{"formula": "Ta(CH3)3(NH)Cl2 on N-terminated ε-TaN(10-11)", "xc": "rev-vdW-DF2", "remark": "some starts fell apart, so it may be short-lived", "longest tantalum-chlorine bond length in the adsorbate [Å]": 2.87, "Ta–N bond length in the adsorbate [Å]": 2.05}